single Na interstitial in amorphous sp² BN, in charge state +1, EF = (E_VBM + E_CBM)/2, averaged over the most favourable site per cell
functional: PBEsol on r²SCAN geometries
remark: not checked against measurements; the glass is a bond-switching model; the glass settled further in some cells
solution energy (against bulk Na): -1.41 eV
solution energy (against a free Na atom): -2.56 eV

YAl3N4 [Cm, no. 8], B at an interstitial site, ordered alloy
functional: DFT (r2SCAN)
Bader charge of the B atom (defect charge +1): 0.56 e
Bader charge of the B atom (defect charge 0): 0.04 e
Bader charge of the B atom (defect charge -1): -0.56 e
Bader charge of the B atom (defect charge -2): -1.21 e